crystal, space group, system, functional, volume [Å³/atom]
orthorhombic Zn3STe2, C222, ordered P2 structure, hybrid DFT (HSE06), 23.2
monoclinic Lu6As3Sb2Bi, C2/m, -, DFT (PBEsol), 24.7
monoclinic GeCl3F3Si, C2/m, external pressure of 2 GPa, r2SCAN+D3(BJ), 20.2
tetragonal hafnium zirconium nitride (HfZr4N5), I4/mmm, (001)-plane biaxial strain: -1.2%, DFT (PBEsol), 11.5
Ag5Li3, P4/mmm, at 12 GPa, DFT (r2SCAN), 14.5
tetragonal barium cobalt platinum nitride (Ba2CoPtN), P4/mmm, -, DFT (PBEsol), 21.8
orthorhombic Hf2Zr4FeSn2 intermetallic, Amm2, -, DFT (PBEsol), 20.5
trigonal osmium cobalt germanide (Os2Co3Ge), P-3m1, -, MACE-MPA-0 (machine-learned potential), 12.6
tetragonal YCdAsO, P4/nmm, -, DFT (r2SCAN), 19.0
monoclinic Hf3Se4Te2, C2/m, -, r2SCAN+D3(BJ), 27.3
orthorhombic Zr2Cr2CN3, Imm2, -, SevenNet-l3i5 (machine-learned potential), 10.8
rhombohedral HfTi3C3Si, R3m, +0.5% strain applied along the [0001] axis, DFT (r2SCAN), 12.3